DFT results

Compound & Symmetry & Case & Functional & Remark & Surface energy γ [J/m^2] \\
\hline
Y$_{2}$Ni$_{2}$In(110) surface & P4/mbm & a half-occupied layer of In termination above Y & DFT-r2SCAN & - & 1.43 \\
YCo2Si & Cmcm & (100) surface, ending in YCo2Si over YCo2Si & DFT-r2SCAN & - & 1.90 \\
Sn$_{3}$Te$_{2}$S(011) surface & Immm & a half-occupied layer of Sn termination above Te, Sn and S & r2SCAN+rVV10 & - & 0.27 \\
AgBSe$_{2}$(010) surface & C2/c & 2 Se termination above Ag & r2SCAN+rVV10 & - & 0.26 \\
copper(II) hexafluorozirconate (CuZrF$_{6}$) & P-1 & (100) surface, a half-occupied layer of Cu termination above F & DFT-r2SCAN & - & 0.38 \\
cobalt disilicide (CoSi$_{2}$) & Cmce & (001) surface, a half-occupied layer of Si termination above Si & DFT-r2SCAN & - & 2.39 \\
strontium boride (SrB$_{6}$) & Pm-3m & (111) surface, 3 B termination above Sr & DFT-r2SCAN & - & 2.09 \\
Y$_{2}$Rh$_{2}$In(011) surface & Immm & Y termination above Rh & DFT-r2SCAN & - & 1.34 \\
Tb$_{4}$Fe$_{3}$B$_{6}$(110) surface & C2/m & a half-occupied layer of B termination above Tb, Tb, 2 B and Fe & DFT-r2SCAN & - & 1.94 \\
chalcopyrite magnesium silicon arsenide(001) surface & I-42d & a half-occupied layer of As termination above MgSi & DFT-r2SCAN & - & 1.00 \\
epsilon-AuSn$_{2}$(001) surface & - & Sn termination above Au & DFT-r2SCAN & - & 0.58 \\
Fe$_{8}$Pt(100) surface & I4/mmm & 3 Fe termination above Fe$_{2}$Pt & DFT-r2SCAN & - & 2.48 \\
Ba(BF$_{4}$)$_{3}$(10-11) surface & P6$_{3}$/m & a half-occupied layer of F termination above a half-occupied layer of F, F (out of BF), B (out of BF), a half-occupied layer of F, B, a half-occupied layer of F and 3 F & DFT-r2SCAN & The work function lies outside the usual range, so it may be wrong & 0.10 \\
potassium ozonide (KO$_{3}$) & I4/mcm & (101) surface, O termination above O and K$_{2}$O$_{2}$ & DFT-r2SCAN & - & 0.22 \\
MnPd4 & I4/m & (121) surface, ending in MnPd4 over MnPd4 & DFT-r2SCAN & - & 1.50 \\
CoPd(021) surface & Cmcm & Co termination above Pd & DFT-r2SCAN & - & 1.88 \\